DFT results

Q: What does r2SCAN+D3(BJ)-ATM give for C substituting for N (site 1 of 3) in HfNb2N3 [P-6m2] (1 in 24)?
A: The DOS near EF (about ±0.4 eV) is 0.277 states/eV per atom.

Q: What does r2SCAN+D3(BJ) give for Bi substituting for Ta (next to 4 S and 2 Se) in Ta3MoS6Se2 [Imm2] (1 in 6) (remark: doubtful: the cells may differ in a second way, such as a distortion that only some of them made, so their differences needn't come from the stated change)?
A: The DOS near EF (about ±0.4 eV) is 0.451 states/eV per atom.

Task: estimate the PBEsol result for a neutral carbon vacancy (V_C) (site 3 of 3) in Zr8C3N5 [Cm, No. 8] (48-atom cell).
Answer: DOS near EF (about ±0.4 eV) 0.270 states/eV per atom

Q: What does PBEsol give for Co2PtNi [I4/mmm, No. 139]?
A: The DOS near EF (about ±0.4 eV) is 1.162 states/eV per atom, the spin polarization ratio near the Fermi energy is -62.37 % and the maximum atom-resolved spin moment is 1.783 Bohr magnetons.